MoCo2Al intermetallic [P4/mmm], neutral molybdenum monovacancy, 32-atom cell by DFT (PBEsol) => density of states within about 0.4 eV of the Fermi level 0.730 states/eV per atom
V2CS [R-3m], neutral sulfur monovacancy, 28-atom cell by hybrid DFT (HSE06) => density of states within about 0.4 eV of the Fermi level 0.471 states/eV per atom
Ag2Ga2Se3Te [C2], tin-for-gallium substitution, 1 in 8 by DFT (PBEsol) => computed gap between filled and empty levels 0.000 eV
TlHSnF6 [P1], neutral thallium monovacancy, 36-atom cell by optPBE-vdW => computed widest gap near the Fermi level 3.171 eV, computed gap between filled and empty levels 0.283 eV
Bi2TaNbO8 [P2] by DFT (r2SCAN) => lattice constant a 5.273 Å, lattice constant b 5.652 Å, lattice constant c 5.392 Å, density 8.524 g/cm³, mean distance to the nearest neighbour 2.004 Å, β of the conventional cell 96.39 °
K2Cu3Se4O12 [P-1] by DFT (r2SCAN) => largest spin moment on one atom 0.707 μB
Hf3ZrN2 (hafnium zirconium nitride) [C2/m], neutral hydrogen interstitial, 36-atom cell by HISS => density of states within about 0.4 eV of the Fermi level 0.420 states/eV per atom
RhPd4Pt4 intermetallic [Cm] by HISS => density of states within about 0.4 eV of the Fermi level 1.004 states/eV per atom